Ta3SiBi2 (C2/m)
functional: r²SCAN+rVV10
mass density: 11.77 g cm⁻³
energy above the lowest-energy combination of other phases: 110 meV/atom
E_coh per atom: 6.04 eV atom⁻¹
density of states at the Fermi level: 0.46 per eV per atom